Pd<sub>2</sub>ZrSb in P6<sub>3</sub>/mmc, No. 194, Ga-on-Sb substitution, 1 out of 8
functional: PBEsol
average DOS within approximately ±0.4 eV of the Fermi level: 0.542 states/eV per atom

ordered W<sub>0.8</sub>Mo<sub>0.2</sub>S<sub>1.2</sub>Te<sub>0.8</sub>, freestanding sheet
functional: r2SCAN
unit-cell parameter a: 3.327 Å
lattice constant b: 28.60 Å
vertical distance between the top and bottom atoms: 4.035 Å

Au3CuIn2Sn6 in P-3m1
functional: HSE06
average DOS within approximately ±0.4 eV of the Fermi level: 0.356 states/eV per atom

Ag4Al3 in C2/m, (001) surface, 13.0 Å film
functional: PBEsol
E<sub>vac</sub> − E<sub>F</sub>: 4.09 eV

NiInGe in F-43m, No. 216
functional: LDA
average DOS within approximately ±0.2 eV of the Fermi level: 0.347 states/eV per atom
Fermi velocity averaged over the Fermi surface: 8.999 10⁵ m/s

FeRuCaP<sub>2</sub> in I-4m2, No. 119
functional: PBEsol
unit-cell parameter a: 3.915 Å
unit-cell parameter c: 9.644 Å

ordered Cd<sub>0.5</sub>Hg<sub>0.5</sub>Te, (001)-oriented film, slab thickness of about 12 Å, indexed in the ordered cell, Te atoms nearest the surface replaced with S
functional: PBEsol
ionization energy: 4.98 eV

NbCs<sub>2</sub>Cl<sub>4</sub>I<sub>2</sub> in I4/mmm, No. 139, neutral I vacancy, 36-atom host supercell
functional: LDA
average DOS within approximately ±0.4 eV of the Fermi level: 0.851 states/eV per atom

Al<sub>4</sub>NiPt<sub>3</sub> in P4/mmm, No. 123, Ag-on-Pt substitution (14-fold site), 1 out of 12
functional: PBEsol
average DOS within approximately ±0.4 eV of the Fermi level: 0.357 states/eV per atom

HfNb2AlC2 in P63/mmc
functional: PBEsol
average DOS within approximately ±0.4 eV of the Fermi level: 0.297 states/eV per atom
G<sub>VRH</sub>: 138.1 GPa
E<sub>Hill</sub>: 337.1 GPa
elastic stiffness constant C<sub>11</sub>: 380.1 GPa
elastic stiffness constant C<sub>12</sub>: 109.1 GPa
elastic stiffness constant C<sub>13</sub>: 125.3 GPa

Al<sub>2</sub>HfSc<sub>4</sub>(0001) surface in R-3m, No. 166, 7.3-Å-thick slab
functional: PET-OMat-S (machine-learned potential)
surface formation energy: 1.09 J/m2

CsK4CuO2Se in P4/mmm, N substituting for O, 1 in 8
functional: LDA
total magnetic moment per cell: 1 μB
maximum local spin moment: 0.633 μB

La8P3Se5 in R-3m
functional: SCAN+rVV10
average DOS within approximately ±0.4 eV of the Fermi level: 0.412 states/eV per atom

NaAgF2 in C2/m, (100) surface, 5.4 Å film
functional: HSE06
ionization energy: 6.78 eV

Co<sub>4</sub>Fe<sub>5</sub>(110) surface in I4/mmm, No. 139, 11.9-Å-thick slab
functional: r2SCAN
E<sub>vac</sub> − E<sub>F</sub>: 4.93 eV

GdPdSb, (10-10) film, about 8 Å thick, with Pt for the outermost Pd
functional: PBEsol
average DOS within approximately ±0.2 eV of the Fermi level: 1.151 states/eV per atom
spin polarization around the Fermi energy: -54.45 %
maximum local spin moment: 6.996 μB

Mg4TiSiO8 in C2/m, Bi substituting for Si, 1 in 4
functional: r2SCAN
unit-cell parameter a: 10.27 Å
lattice constant b: 5.911 Å
unit-cell parameter c: 5.929 Å
average of the 6 shortest interatomic distances from the doping site: 2.230 Å
relative change in mean atomic volume: 3.384 %

Ag<sub>2</sub>Au<sub>3</sub>Sr in P6/mmm, No. 191, neutral Sr vacancy, 36-atom host supercell
functional: HSE06
remark: doubtful
average DOS within approximately ±0.4 eV of the Fermi level: 0.282 states/eV per atom

Pd<sub>9</sub>Zr<sub>2</sub>Ge in P4/mmm, No. 123, Nb-on-Zr substitution, 1 out of 4
functional: r2SCAN
unit-cell parameter a: 3.959 Å
unit-cell parameter c: 11.85 Å
average of the 12 shortest interatomic distances from the doping site: 2.782 Å
relative change in mean atomic volume: -0.719 %

tetragonal diplatinum silicide, Cd-on-Si substitution, 1 out of 8
functional: PBEsol
remark: doubtful: the cell's symmetry or starting geometry may have kept it from a lower structure
substitution energy: 2.59 eV

ordered Sc<sub>0.75</sub>Al<sub>0.25</sub>N in P2/m, No. 10, neutral N vacancy (site 5 of 6), 32-atom host supercell
functional: r2SCAN
mean outward NN displacement Δr around the defect: 0.059 Å
largest displacement magnitude among host-lattice atoms: 0.069 Å

NiPdPt<sub>3</sub>Fe<sub>5</sub> in P4mm, No. 99
functional: SevenNet-l3i5 (machine-learned potential)
G<sub>VRH</sub>: 38.87 GPa
E<sub>Hill</sub>: 108.8 GPa
elastic stiffness constant C<sub>11</sub>: 234.2 GPa
elastic stiffness constant C<sub>12</sub>: 109.8 GPa
elastic stiffness constant C<sub>13</sub>: 171.8 GPa
elastic stiffness constant C<sub>33</sub>: 316.2 GPa

Ga<sub>3</sub>Pt<sub>4</sub>Sr<sub>2</sub>Sb in P-4m2, No. 115, neutral antisite Sb on the Ga sublattice (5-fold site), 30-site supercell, all Δμ = 0 relative to the elemental phases
functional: MACE-MPA-0 (machine-learned potential)
ΔE<sub>f</sub>: 0.28 eV

YZr2N3 in P-3m1
functional: r²SCAN+SOC
average DOS within approximately ±0.4 eV of the Fermi level: 0.280 states/eV per atom

InAg<sub>2</sub>Sr<sub>2</sub>, (101)-oriented film, slab thickness of about 9 Å, indexed in the ordered cell, Sr atoms nearest the surface replaced with Ca
functional: PBEsol
E<sub>vac</sub> − E<sub>F</sub>: 2.98 eV

AgTaZr in P4/nmm, No. 129
functional: PET-OMat-S (machine-learned potential)
elastic stiffness constant C<sub>44</sub>: 59.98 GPa
VRH Poisson's ratio: 0.320
longitudinal sound velocity v<sub>l</sub> (polycrystalline): 4.148 km s⁻¹
aggregate shear-wave velocity V<sub>S</sub>: 2.133 km s⁻¹
Debye temperature from elastic wave velocities: 264.3 K

AlV<sub>2</sub>N(11-20) surface in R-3m, No. 166, 8.6-Å-thick slab
functional: HSE06
remark: doubtful: it includes the strain energy of another functional's geometry
surface formation energy: 2.21 J/m2

cadmium(II) oxide in R3m, No. 160, Cu-on-Cd substitution (site 2 of 3), 1 out of 21
functional: HSE06
calculated maximum bandgap in the neighbourhood of the Fermi energy: 0.880 eV
calculated HOMO-LUMO energy gap ΔE<sub>HL</sub>: 0.880 eV
total magnetic moment per cell: 1 μB
maximum local spin moment: 0.802 μB
observed: undoped CdO (Fm-3m): optical gap 2.5 eV

Ga<sub>5</sub>RuHf in P4/mmm, No. 123, Ti-on-Hf substitution, 1 out of 4
functional: r2SCAN
unit-cell parameter a: 4.167 Å
unit-cell parameter c: 6.653 Å
average of the 14 shortest interatomic distances from the doping site: 2.932 Å
relative change in mean atomic volume: -1.020 %

Al<sub>2</sub>Ru<sub>3</sub>Ti in P-3m1, No. 164
functional: PBEsol
V/N: 13.5 Å³ per atom

MnSnAgTe<sub>3</sub>, (001)-oriented film, slab thickness of about 9 Å, indexed in the ordered cell, Te atoms nearest the surface replaced with Se
functional: r2SCAN
total magnetic moment per atom: 0.67 μB/atom

Al<sub>4</sub>CoGd<sub>2</sub>Ge<sub>2</sub>(001) surface in I4/mmm, No. 139, 9.7-Å-thick slab
functional: r2SCAN
average DOS within approximately ±0.2 eV of the Fermi level: 0.423 states/eV per atom
maximum local spin moment: 7.178 μB